DFT results

Crystal & System & Theory & Remark & Result \\
\hline
aluminum nitride (AlN) & (Vac_Al–Vac_N) defect complex, charge +3, spin 3/2, about Cs symmetry, nucleus: N with 4 Al at 1.89 Å, 2.88 Å from the atom with the most spin, mean of 2 alike & DD-PBE0 on HSE06 geometries & a state with opposed spins is lower; the ground state is unsure & a_iso(¹⁴N) 1.24 MHz; ¹⁴N anisotropic hyperfine constant b (A∥ = a + 2b) 0.88 MHz; ¹⁴N nuclear quadrupole coupling constant 0.21 MHz; N↑ − N↓ in the atom's Voronoi cell 0.044 electrons \\
β-silicon nitride & (P_Si–H_i) defect complex, charge +1, spin 1/2, about C1 symmetry, nucleus: N with 3 Si at 1.73 to 1.74 Å, 2.41 Å from the atom with the most spin & PBEsol on HSE06 geometries & this charge is never the stable one & a_iso(¹⁴N) 3.99 MHz; ¹⁴N anisotropic hyperfine constant b (A∥ = a + 2b) 3.00 MHz; ¹⁴N nuclear quadrupole coupling constant -2.06 MHz; N↑ − N↓ in the atom's Voronoi cell 0.051 electrons \\
gallium(III) nitride (GaN) & Vac_Ga, charge -2, spin 1/2, about Cs symmetry, nucleus: N with 3 Ga at 1.84 to 1.85 Å, 3.53 Å from the atom with the most spin, mean of 3 alike & HSE06 hybrid DFT & - & a_iso(¹⁴N) 2.12 MHz; ¹⁴N anisotropic hyperfine constant b (A∥ = a + 2b) 1.10 MHz; ¹⁴N nuclear quadrupole coupling constant -2.39 MHz; asymmetry parameter of the electric-field-gradient (EFG) tensor 0.06; N↑ − N↓ in the atom's Voronoi cell 0.019 electrons; s-orbital spin population in the atom's PAW sphere 0.001 electrons \\